DFT results

At the r²SCAN+rVV10 shifted to the HSE06 gap level, LiTlReCl6 in P-31c shows a direct optical absorption onset E_onset at 1 μm⁻¹ of 2.92 eV, a calculated absorption threshold measured from the band-gap energy of 0.10 eV, a direct optical absorption onset E_onset at 10 μm⁻¹ of 3.09 eV, a direct absorption coefficient at 589 nm of 0.00 per μm and an ideal solar conversion efficiency of a 0.5 micron thick PV cell without phonon-assisted absorption of 4.6 %.